Computed values

We ran harmonic transition-state theory on RPBE//rev-vdW-DF2 on the splitting of surface-bound Mo(NH)(PF3) into surface-bound MoN(PF3) and one hydrogen adatom on the (001) face of beta-Mo2N terminated by molybdenum and nitrogen and found that its log10 k_fwd (s⁻¹) at 200 °C is -0.3, its log10 k_fwd (s⁻¹) at 300 °C is 2.1 and its log10 k_fwd (s⁻¹) at 400 °C is 3.8.

When Mo(Al) in OsAl in No. 221 is calculated with PBEsol on r2SCAN geometries (remark: not checked against measurements), the defect formation energy of dissolved Mo, chemical potentials fixed by bulk Mo and bulk Al is 0.48 eV.

When H loss from cyclo[CCH2CH2CCHCH2CHCH]* to the surface, giving cyclo[CCCH2CH2CCHCH2CH]* + H*, on Ir(100) is calculated with RPBE//rev-vdW-DF2 (remark: not checked against measurements), the energy change of the surface reaction, each species adsorbed on its own is -0.47 eV.

We ran LC-ωPBE-D3(BJ)/SMD//B3LYP-D4 on aqueous-phase Si–O bond scission in the SiO2 model cluster SiF3-OSiH3 by H2O with the assistance of H2PO4⁻ (3 extra explicit H2O, [etchant] = 1 M, associative pathway) (remark: this method missed its lab check) and found that its ΔG_PC relative to isolated reactants (T = 25 °C) is -6.9 kJ mol⁻¹.

We ran HSE06-D3(BJ)//r2SCAN+rVV10 on the reaction Sc(PEt3)* + PEt3(g) → Sc(PEt3)2* at a top Sc atom (originally bonded to 5 F) on ScF3(100) slab at its fivefold-coordinated site (1.62 nm² slab cell) (remark: not checked against measurements; a state may be metastable; includes a rearrangement of the surface) and found that its reaction energy of the ligand's uptake is 0.80 eV.

When SiH2Cl2* dissociation to SiH2Cl* and Cl* on C6H6-precovered (1.7 nm⁻²), Si-terminated C54-TiSi2(111) (slab cell with a surface area of 1.82 nm²) is calculated with rev-vdW-DF2 (remark: this method missed its lab check on clean surfaces' barriers; the saddle has no imaginary mode on a rigid slab), the reverse barrier height, E_b,rev, from products at infinite separation on the surface is 0.57 eV and the energy of the activated complex relative to the reactant in the gas phase is -0.49 eV.

We ran DD-RSH-CAM on Ca on Sc's site in cubic Sc2O3 in Ia-3 (on the 8a site with 6 O neighbours at a mean 2.12 Å) (remark: this charge state isn't settled) and found that its nearest-neighbour Ca–O distance, charge state +3 is 2.19 angstrom and its calcium displacement from the lattice site in the +3 charge state is 0.53 angstrom.

We ran HSE06 on a Si atom (bonded to 2 O at 1.65 to 1.68 Å, 1 N at 1.79 Å and 1 Si at 2.43 Å; 2.1 Å from the defect's centre; 1.5 Å into the amorphous Si4O5N2 from the interface) at an O vacancy with added H (charge +1; 0.1 Å into the Si from the interface) in a stack of Si4O5N2/Si(001) (remark: one small model of the interface) and found that its ground-state IAO charge of Si is 1.39 e.

We ran r2SCAN ΔSCF on r2SCAN+rVV10 geometries on a surface Cl atom (bonded to O of the adsorbate; 0.6 Å above the adsorbate-free surface's top heavy atom) beside reacted O3 (turned into ClO3 (with Cl from the slab, on Si)) on SiO2(101) (α-cristobalite, 4.9 Cl nm⁻²) (adsorbate coverage of 0.61 per nm²) (remark: its lab check passed, but had no case like this; other products may be lower; less sure, as electrons probably drifted into a level that the hole pulls down) and found that its Cl 2p3/2 core-level binding energy (CLBE, from the surface's pre-adsorption vacuum level, aligned to one measured peak) is 205.73 eV.

When P(i) in hexagonal gallium(III) nitride (at the chemical-potential limit giving the lowest formation energy, Δμ(P) = -0.78 eV (elemental reference)) is calculated with r2SCAN with HSE06 band edges (remark: a lower state may be missing; not checked against measurements), the defect formation energy ΔH_D,q (q = +2, E_F = E_V) is 4.35 eV.

When the nearest metal to an H on metal at interstitial H (charge -1) in amorphous In-Zn-O with In:Zn = 5:1 is calculated with HSE06 ΔSCF on r2SCAN geometries (remark: not checked against measurements; a learned potential made the glass; without the cell's charged background, about 0.2 eV higher per unit of positive charge; some sites include a lasting rearrangement of the glass; most sites probably have a lower form), the average Zn 2p chemical shift at 5 zinc sites from the mean zinc binding energy in the defect-free film is -0.10 eV, the minimum Zn 2p core-level shift (CLS) across 5 Zn sites, referenced to the mean Zn binding energy in the defect-free film is -0.28 eV and the highest zinc 2p binding-energy shift among the 5 sites occupied by zinc, with that element's mean in the defect-free film taken as zero is 0.06 eV.

We ran rev-vdW-DF2 on the reaction Hf(NH2)(Cp)* → Hf(NH2)* + (Cp)* on Hf/N-terminated HfN(100) (remark: this method puts whole depositions too far uphill) and found that its energy change of the surface reaction, each species adsorbed on its own is 1.31 eV.

When an O atom (bonded to 1 Ga and 3 Zn; 3.16 Å from the defect) at interstitial H (charge +1; as a hydroxyl; nearest metals Zn at 2.5 Å, Ga at 2.5 Å, Ga at 2.5 Å, Ga at 2.6 Å and Zn at 2.8 Å) in amorphous Ga-Zn-O with Ga:Zn = 1:1 is calculated with r²SCAN (remark: such values missed their lab check; a learned potential made the glass; includes a lasting rearrangement of the glass; the sign means little, as η is near 1), the ¹⁷O quadrupole coupling C_Q (eQV_zz/h) is -3.34 MHz and the η (EFG) is 0.90.

When a lone Mn adatom on W-terminated WC(0001) with nothing else adsorbed (adsorbed without reacting with the surface) is calculated with r2SCAN+rVV10 (remark: this method missed its lab check), the E_b = E_slab + E_atom − E_slab+atom is 3.06 eV.

We ran r2SCAN molecular dynamics on the recoil ejection of Cl from the surface of initially bare Al(110), then modified (added Cl: 2.2 per nm²) (kick along the outward normal to the Cl atom, which has 1 Cl-Al bond to the surface and is outermost, 0.90 nm² cell at 0 K, one trajectory after a recoil of 5.266 eV) and found that its upward displacement of the Cl atom at 9.96 fs is 0.52 angstrom, its upward displacement of the Cl atom at 21.62 fs is 1.05 angstrom, its upward displacement of the Cl atom at 35.15 fs is 1.58 angstrom, its upward displacement of the Cl atom at 48.12 fs is 2.03 angstrom, its upward displacement of the Cl atom at 65.86 fs is 2.56 angstrom and its upward displacement of the Cl atom at 82.27 fs is 3.01 angstrom.

We ran r2SCAN ΔSCF on HSE06+D3(BJ) geometries on a Hf atom (bonded to 5 O at 2.03 to 2.13 Å; 2.0 Å from the defect's centre; 2.3 Å into the amorphous HfO2 from the interface) at an O vacancy (charge 0; 1.5 Å into the amorphous HfO2 from the interface) in a stack of monolayer WSe2 capped with amorphous HfO2 (remark: atoms' shifts narrowly missed their lab check; one small model of the interface; the frozen core made Hf's shifts 21% too large in test molecules) and found that its ΔE_B(Hf 4f) referenced to the average line position inside the a-HfO2 layer without the defect is -0.82 eV.